First-principles data

## GaIn4As5 (Cm)
PET-OMAD-S (machine-learned potential) results
enthalpy of formation: -0.21 eV atom⁻¹

## palladium diphosphide (C2/c)
DFT-LDA results
remark: doubtful: it includes the strain energy of another functional's geometry
enthalpy of formation: -0.49 eV atom⁻¹

## ZrPtSe4 (P2/m)
PBE+D3(BJ) results
enthalpy of formation: -0.76 eV atom⁻¹

## AuBNBr (P3m1)
rev-vdW-DF2 results
enthalpy of formation: 0.66 eV atom⁻¹